{"formula": "single H2O inserted into amorphous In-Ga-Zn oxide (5:1:3 cation ratio) as an intact molecule or an OH pair", "case": "mean over sites beside voids, Fermi level at the conduction band minimum, against water vapour", "xc": "HSE", "remark": "a learned potential made the glass; not checked against measurements, and a related check on crystals missed; without dispersion", "formation energy (charge 0, as two hydroxyls) [eV]": -1.03, "formation energy (charge 0, as a whole molecule) [eV]": -0.13}
{"formula": "Mo((CH3)3CN)(N(CH3)2) adsorbed on Si-terminated Mo5Si3(110)", "xc": "rev-vdW-DF2", "remark": "this method missed its lab check; a ligand is bound by another atom than usual", "energy of formation from Mo(s), CH₄(g), NH₃(g) and H₂(g) [eV]": 3.27}